DFT results

Task: estimate the DFT-HSE06 result for Zn2Sr4Sb3P (space group Cm, monoclinic).
Answer: alloy formation enthalpy from the Ibam parent compounds Sr2ZnSb2 and Sr2ZnP2 19.95 meV per atom